{"formula": "clean TiN(100) surface", "case": "reaction [C6H6N]* + GaMe3 → Me* + [C6H6N]GaMe2 (GaMe3 = trimethylgallium) at a full inhibitor layer of aniline (bound by aniline → C6H6N* + ½ H2; 4.5 per nm²), surface cell area 1.78 nm², p = 10 Pa", "xc": "transition-state theory on optB88-vdW//r2SCAN+rVV10", "remark": "not checked against measurements; a higher saddle may lie on the way; from a constrained structure, not a true saddle; with estimated vibrations", "decadic logarithm of the rate coefficient in s⁻¹ for reaction out of the adsorbed state at 250 °C": -13.8}